Computed values

| Crystal | Space group | Case | Method | Remark | Result |
|---|---|---|---|---|---|
| AuAgSSe | R3m | (11-20) slab, 6.0 Å film | LDA | - | mean nearest-neighbour distance 2.354 Å; geometric slab thickness excluding atomic radii 4.872 Å; separation of the closest pair of atoms 2.302 Å |
| NiAs-type vanadium phosphide | - | (10-10) slab, 8.0 Å film | PBEsol | - | mean nearest-neighbour distance 2.327 Å; geometric slab thickness excluding atomic radii 7.179 Å; separation of the closest pair of atoms 2.285 Å |
| PdCoFe2 | P4/mmm | (110) slab, 3.8 Å film | PBEsol | - | mean nearest-neighbour distance 2.387 Å; geometric slab thickness excluding atomic radii 1.913 Å; separation of the closest pair of atoms 2.313 Å |
| 4H-tin disulfide | - | 2D slab, 4 layers | r2SCAN+D3(BJ) | - | mean nearest-neighbour distance 2.569 Å; thickness d from the bottommost to the topmost atom 20.84 Å; average spacing between neighboring layers 5.970 Å |
| Ta3CN2 | Amm2 | (010) slab, 13.8 Å film | PBE | - | mean nearest-neighbour distance 2.071 Å; geometric slab thickness excluding atomic radii 12.89 Å; separation of the closest pair of atoms 1.983 Å |
| Mo2N (dimolybdenum nitride) | P6_3/mmc | (10-10) slab, 5.0 Å film | PBE | - | mean nearest-neighbour distance 2.093 Å; geometric slab thickness excluding atomic radii 3.119 Å; separation of the closest pair of atoms 2.085 Å |
| CrS2 (chromium disulfide) | I-42d | (110) slab, 5.4 Å film | LDA | doubtful: the cells may differ in a second way, such as a distortion that only some of them made, so their differences needn't come from the stated change | mean nearest-neighbour distance 2.247 Å; geometric slab thickness excluding atomic radii 2.946 Å; separation of the closest pair of atoms 2.142 Å |
| Ta2N (ditantalum nitride) | I4_1/amd | (110) slab, 7.7 Å film | PBEsol | - | mean nearest-neighbour distance 2.057 Å; geometric slab thickness excluding atomic radii 6.213 Å; separation of the closest pair of atoms 1.939 Å |
| In2SeS | P-3m1 | sheet, 1 layer | PBE+D3(BJ) | - | mean nearest-neighbour distance 2.599 Å; thickness d from the bottommost to the topmost atom 5.289 Å; cell parameter a 3.948 Å |
| NbP (niobium phosphide) | I4_1md | (110) slab, 10.6 Å film | PBEsol | - | mean nearest-neighbour distance 2.467 Å; geometric slab thickness excluding atomic radii 9.465 Å; separation of the closest pair of atoms 2.373 Å |
| AlSc2N3 | Immm | (001) slab, 9.2 Å film | PBE | - | mean nearest-neighbour distance 2.059 Å; geometric slab thickness excluding atomic radii 7.450 Å; separation of the closest pair of atoms 1.964 Å |
| ordered Hf0.5Ti0.5GaAs | C2 | (100) slab, 8.9 Å film | PBEsol | - | mean nearest-neighbour distance 2.632 Å; geometric slab thickness excluding atomic radii 6.916 Å; separation of the closest pair of atoms 2.570 Å |
| MoTiGe2Si2 | F222 | (110) slab, 6.3 Å film | PBE | - | mean nearest-neighbour distance 2.515 Å; geometric slab thickness excluding atomic radii 5.819 Å; separation of the closest pair of atoms 2.481 Å |
| Pd2CaAs2 | - | thin (100)-oriented layer, about 9 Å thick (on the ordered crystal's own axes), with Ge for the outermost As | PBEsol | - | mean nearest-neighbour distance 2.586 Å; thickness d from the bottommost to the topmost atom 6.905 Å; nearest-neighbor distance between a substituted site and the rest of the film 2.445 Å |
| PtCuSn2 | Pnnm | (010) surface, 14.1 Å film | PBEsol | - | mean nearest-neighbour distance 2.626 Å; geometric slab thickness excluding atomic radii 12.66 Å; separation of the closest pair of atoms 2.577 Å |
| In5P4As | Imm2 | (100) surface, 4.2 Å film | PBE | - | mean nearest-neighbour distance 2.525 Å; geometric slab thickness excluding atomic radii 3.017 Å; separation of the closest pair of atoms 2.510 Å |